Formula & Symmetry & System & Functional & Remark & Electron affinity [eV] \\
\hline
(001) Zr5Se4 surface & No. 87 & 3.6 Å thin film & r2SCAN meta-GGA & - & 3.42 \\
Ga3AlPSb3 & - & (11-20) film, about 8 Å thick (on the ordered crystal's own axes) & BEEF-vdW & - & 4.11 \\
(001) BaCuBSe3 surface & No. 12 & 14.1 Å thin film & HISS+SOC & - & 3.07 \\
Sn3TeSeS4 & - & ultrathin sheet & PBEsol+D3(BJ) & doubtful & 5.01 \\
TiP2O6F2 & No. 147 & ultrathin sheet, 1 ML & rVV10 & - & 5.43 \\
Tl2ReCl6 & Fm-3m & (111) surface, 16.9 Å film & BLYP & not the ground state & 4.45 \\
GaSF & No. 156 & ultrathin sheet, 1 ML & HISS & doubtful & 2.85 \\
CsPbBr3 (caesium lead bromide) & No. 63 & (100)-oriented surface, 4.5 Å thin film & DFT-LDA & - & 3.23 \\